Computed values

- hexagonal LaZnSi (P63/mmc), neutral La vacancy defect (Vac_La) (site 2 of 2), 36-atom host supercell, chemical potentials taken from the elemental phases: GGA-PBEsol formation energy E_f 4.15 eV
- HfGeO4 (I41/a), (101) surface, 4.4 Å film: r2SCAN meta-GGA ionization energy 7.31 eV
- SC16 gallium arsenide, Cl dopant on an As site (Cl_As), 1 of 16 replaced: rev-vdW-DF2 (remark: doubtful: it includes the strain energy of another functional's geometry) substitutional energy -0.06 eV
- A15 Ta3Au, Zr dopant on an Au site (Zr_Au), 1 of 8 replaced: r2SCAN meta-GGA D(E) averaged from about 0.4 eV below to about 0.4 eV above EF 0.995 states/eV per atom